Simulation summary

Crystal, Space group, lab value, Method, Remark, Enthalpy of formation [eV per atom]
GeSi4, R-3m, -, MACE-MPA-0 (machine-learned potential), -, 0.01
pyrite-type zinc diselenide, Pa-3, -, DFT (LDA), -, -0.34
anatase-type zirconia, -, "ZrO2 (baddeleyite, P21/c): formation enthalpy = -1097.5 kJ/mol, or -3.7916 eV/atom (298 K)", DFT-r2SCAN, -, -3.76
AlIn, Cmmm, -, PET-OMAD-S (machine-learned potential), -, 0.20
La2VOs2B2, C2/c, -, DFT-PBE, -, -0.24
PbGa4Te7, P-3m1, -, PBE+D3(BJ), -, -0.19
TiZrSi2O8, I-4m2, -, DFT-PBE, -, -2.95
TaZrTi2Si4, Pmmm, -, DFT-PBEsol, -, -0.51
Hg4CdS5, Imm2, -, SevenNet-l3i5 (machine-learned potential), -, -0.24
Bi2Ba8AsP, Amm2, -, PBEsol+D3(BJ), doubtful: it includes the strain energy of another functional's geometry, -0.78
Pd2NiSi6, I4/mmm, -, LAK, doubtful: it includes the strain energy of another functional's geometry, -0.01
NiIr4Si10, I4/m, -, MACE-MPA-0 (machine-learned potential), -, -0.49
Sn2PbSrO6, Pmn21, -, DFT-PBE, -, -1.78
NbHf5N6, C2/m, -, MACE-MPA-0 (machine-learned potential), -, -1.69
Nb3Ta3Sb2, Pmm2, -, WC, doubtful: it includes the strain energy of another functional's geometry, -0.19
FeCo, P2/c, -, DFT-PBEsol, -, 0.02
MoK2Cl3Br3, R3m, -, DFT (LDA), doubtful: it includes the strain energy of another functional's geometry, -1.43
Al3SbAs2, Imm2, -, DFT (LDA), doubtful: it includes the strain energy of another functional's geometry, -0.35
YTe, P-6m2, -, revPBE, -, -1.29
SiGe2Sb4, P21/m, -, DFT-PBEsol, -, 0.31
Zn4Ga7Al, Amm2, -, DFT-PBEsol, -, 0.01
Sn2CaSrO6, P4/mmm, -, DFT-PBE, doubtful: it includes the strain energy of another functional's geometry, -2.11
Sn4C3Ge, Pmm2, -, SCAN, doubtful: it includes the strain energy of another functional's geometry, 0.93
VHfTe4, P2/m, -, PET-OMat-S (machine-learned potential), doubtful: it includes the strain energy of another functional's geometry, -0.55